Computed values

crystal & symmetry & method & result \\
\hline
Fe3 Li4 Mn3 Nb2 O16 & P1 & hybrid DFT (HSE06) & computed VBM–CBM gap 2.59 eV \\
(112) Fe2 Ge1 Ni8 surface & C2/m & DFT (r2SCAN) & work function φ 4.92 eV \\
(21$\bar{3}$2) Al2 Ga1 Ti3 surface & P$\bar{3}$m1 & DFT (r2SCAN) & work function φ 3.88 eV \\
(110) As1 In2 Te1 surface & P4/mmm & DFT (r2SCAN) & work function φ 4.38 eV \\